Computed values

a-In-Zn-O (cation ratio In:Zn = 1:3), O atom (bonded to 2 In and 2 Zn at 1.98 to 2.23 Å), defect-free, melt-quenched sample 7 | r2SCAN with semicore states (remark: such values missed their lab check; a learned potential made the glass) | ¹⁷O QCC (C_Q): 2.02 MHz
the reaction Pt(CH3)2(CO)2* → Pt(CH3)2(CO)* + CO* on Si-terminated PtSi(011) (axes b < a < c) precovered with 3.8 N(CH3)2 per nm², 1.58 nm² cell | harmonic transition-state theory on RPBE//rev-vdW-DF2 (remark: may be too fast, as any rise to the separated fragments isn't counted) | log10 of the reactive sticking coefficient at 300 °C, neglecting site blocking by the layer: -23.3
β-Si₃N₄(0001) surface terminated with 6.0 NH₂ and 6.0 NH per nm², band of the Si-N stretch of NH2 bonded to Si (3 modes per cell) at the reacting site before the step N-H* + SiPh(OMe)3 → N-SiPh(OMe)2* + MeOH, in-plane cell area of 1.5 nm² | r2SCAN+rVV10 (remark: such values missed their lab check in r2SCAN+rVV10) | harmonic frequency ω of the band's lowest-frequency mode: 833 cm-1 | max. harmonic freq. in the band: 846 cm-1 | harmonic infrared absorption frequency for surface-normal polarisation: 846 cm-1 | harmonic wavenumber for an electric field parallel to the surface: 833 cm-1
N penetration TS at ScSi(010) (Sc-terminated), axes c < a < b, the most weakly bound atom of an adsorbed layer of 5.2 N atoms/nm² (3 per cell), with the others left on the surface, between its most stable site up to 2.15 Å deep and that 2.15 to 4.3 Å deep | rev-vdW-DF2 | largest N-induced displacement of a host atom (all N atoms in the cell combined): 0.44 Å | energy cost of the host-lattice distortion caused by all N atoms in the cell together: 1.25 eV
pristine (1̄11) facet of m-HfO₂, one impact of a neutral 25 eV He atom, normal incidence, impact parameters 0.80 Å to O (1.2 Å deep) and 1.59 Å to Hf (1.2 Å deep), slab at 0 K, depth measured from the topmost host atom, positive inward | r2SCAN molecular dynamics (remark: one trajectory, not a mean) | depth of the incident particle at 13.1 fs: 1.54 Å | depth of the incident particle at 15.2 fs: 2.00 Å | depth of the incident particle at 26 fs: 3.47 Å | depth of the incident particle at 41.7 fs: 2.21 Å | depth of the incident particle at 85.3 fs: 1.85 Å | depth of the incident particle at 179.6 fs: 2.78 Å
gaseous BMe(NMe2)2, name: bis(dimethylamino)(methyl)borane | CCSD(T)//ωB97X-D3(BJ) | VIE: 7.75 eV
reaction NH₃* + I* → NH₂* + HI* on the Co/Si-terminated CoSi₂(110) surface | rev-vdW-DF2 (remark: this method missed its lab check) | activation energy Ea (reference: reactants adsorbed separately): 1.43 eV
monoclinic-phase ZrO₂ (1̄11), bare prior to replacing O with 2 Cl (0.8 per square nanometre), recoil ejection of Cl from the surface, primary knock-on atom Cl, 0.16 Å deeper than the outermost atom, 2 Cl–Zr bonds to the slab, directed along the normal toward vacuum, 1.33 nm² cell, 0 K | r2SCAN molecular dynamics (remark: not checked against measurements) | outward E_kin of Cl after escape (estimate for 6.549 eV recoil): 0.37 eV | outward E_kin of Cl after escape (estimate for 7.969 eV recoil): 1.87 eV
single Al self-adatom on Al(111) under 1.5% biaxial compression | RPBE (remark: the same calculation in r2SCAN+rVV10 missed its lab check on metal adatoms) | E_ads (vs. isolated atom, negative = bound): -2.389 eV
Si on C's site near the interface of nitrided SiO2 on the polar faces of 4H-SiC, 3.1 Å into the 4H-SiC from interface 2, the C face, (000-1), of 4H-SiC against nitrided SiO2, at a site bonded to 4 Si | TASK (remark: one site in one model; not converged with the cell's size; a broken-symmetry spin state; the same calculation in HSE06 missed its lab check) | effective electron correlation energy, U_eff, of the defect in charge state +1: 0.53 eV
Li-Al compound LiAl (Fd3̄m, no. 227), rearranged defect that started as Cl on the Al site | r2SCAN + defect scattering theory (remark: not checked against measurements; a host atom left its site as it relaxed) | dρ_0/dc (c → 0): 146 μΩ cm per at.%
titanium silicide Ti₅Si₃ (P6₃/mcm, no. 193), Be replacing Ti, most stable of the symmetry-inequivalent sites | RPBE on r2SCAN geometries (remark: not checked against measurements) | Be impurity formation energy, referenced to bulk Be and bulk Ti: 1.71 eV